{"compound": "Dy2Fe5B4 (dysprosium iron boride)", "space_group": "No. 69", "method": "r²SCAN", "density [g cm⁻³]": 8.27, "energy relative to competing phases [meV atom⁻¹]": 52, "density of states at the Fermi level [per eV per atom]": 0.28}
{"compound": "YNi4Cu8", "space_group": "I4/mmm", "method": "r²SCAN", "density [g cm⁻³]": 8.54, "energy relative to competing phases [meV atom⁻¹]": 35, "cohesive energy [eV per atom]": 4.23, "density of states at the Fermi level [per eV per atom]": 0.48}
{"compound": "V5GaC2 (vanadium gallium carbide)", "space_group": "No. 71", "method": "r²SCAN", "density [g cm⁻³]": 6.39, "energy relative to competing phases [meV atom⁻¹]": 43, "cohesive energy [eV per atom]": 5.64, "density of states at the Fermi level [per eV per atom]": 0.39}
{"compound": "Ta5W3 intermetallic", "space_group": "No. 123", "method": "r2SCAN+rVV10", "density [g cm⁻³]": 17.82, "energy relative to competing phases [meV atom⁻¹]": 1, "cohesive energy [eV per atom]": 8.45, "density of states at the Fermi level [per eV per atom]": 0.85}
{"compound": "LiBa3Ti5Ta3O21", "space_group": "No. 36", "method": "LDA", "density [g cm⁻³]": 6.39, "energy relative to competing phases [meV atom⁻¹]": -2}
{"compound": "MnNi2In4 intermetallic", "space_group": "No. 123", "method": "r²SCAN", "density [g cm⁻³]": 8.43, "energy relative to competing phases [meV atom⁻¹]": 43, "cohesive energy [eV per atom]": 3.30, "density of states at the Fermi level [per eV per atom]": 0.38}
{"compound": "FeSbSe", "space_group": "No. 14", "observed": "density = 7.65 g/cm³ (arsenopyrite type, 298 K, X-ray density)", "method": "rev-vdW-DF2", "density [g cm⁻³]": 7.86, "energy relative to competing phases [meV atom⁻¹]": -79}
{"compound": "Ca3ErPd4 intermetallic", "space_group": "No. 229", "method": "r²SCAN", "density [g cm⁻³]": 7.03, "energy relative to competing phases [meV atom⁻¹]": 27, "density of states at the Fermi level [per eV per atom]": 0.29}
{"compound": "Bi4GeTe7", "space_group": "No. 164", "observed": "density = 7.61 g/cm³ (hexagonal)", "method": "optB86b-vdW", "density [g cm⁻³]": 7.49, "energy relative to competing phases [meV atom⁻¹]": 1}
{"compound": "Pd7Se4 (palladium selenide)", "space_group": "No. 18", "observed": "density = 9.39 g/cm³ (annealed at 405 C)", "method": "r²SCAN", "density [g cm⁻³]": 9.11, "energy relative to competing phases [meV atom⁻¹]": -6, "cohesive energy [eV per atom]": 3.83, "density of states at the Fermi level [per eV per atom]": 0.44}
{"compound": "ZnCo3Fe8O16 (zinc cobalt iron oxide)", "space_group": "No. 1", "method": "r2SCAN+U", "density [g cm⁻³]": 5.27, "energy relative to competing phases [meV atom⁻¹]": 2}
{"compound": "Hg2BeTe3 (mercury beryllium telluride)", "space_group": "No. 9", "method": "r²SCAN", "density [g cm⁻³]": 7.21, "energy relative to competing phases [meV atom⁻¹]": 23, "cohesive energy [eV per atom]": 2.19}
{"compound": "Nb3TeI7", "space_group": "No. 160", "method": "r2SCAN+rVV10", "density [g cm⁻³]": 5.96, "energy relative to competing phases [meV atom⁻¹]": 9, "cohesive energy [eV per atom]": 3.67}
{"compound": "Mn3Fe13 intermetallic", "space_group": "No. 38", "method": "r²SCAN", "density [g cm⁻³]": 7.65, "energy relative to competing phases [meV atom⁻¹]": 76, "cohesive energy [eV per atom]": 4.32, "density of states at the Fermi level [per eV per atom]": 0.73}
{"compound": "Sr3CuMnO6", "space_group": "C2/c", "method": "r2SCAN+U", "density [g cm⁻³]": 5.46, "energy relative to competing phases [meV atom⁻¹]": 12}
{"compound": "K2SnBi intermetallic", "space_group": "No. 11", "method": "r²SCAN", "density [g cm⁻³]": 4.46, "energy relative to competing phases [meV atom⁻¹]": -19, "cohesive energy [eV per atom]": 2.27}